Q: What does GFN1-xTB (tight binding) give for GeSi$_{9}$ (Cm)?
A: The directionally averaged hole effective mass (harmonic mean) is 0.282 m_0, the Voigt–Reuss–Hill shear modulus is 45.29 GPa, the E$_{Hill}$ is 114.9 GPa, the Poisson's ratio ν$_{H}$ in the Hill approximation is 0.269 and the theoretical Vickers hardness (H$_{v}$, empirical model) is 6.838 GPa.

Q: What does LDA give for a nanosheet of WMoTe$_{4}$ (+2% biaxial strain in its plane)?
A: The EA is 4.1 eV.

Q: What does GFN1-xTB (tight binding) give for α-Ti (P63/mmc) (+1.5% uniaxial strain along [1-100], other dimensions held)?
A: The lowest optical phonon frequency at Γ (imaginary shown as negative) is 151.1 cm^-1.

Task: estimate the HSE06@PBE result for CsRbPtCl6 (F-43m) (at 2 GPa).
Answer: calculated band gap E$_{g}$ 3.1 eV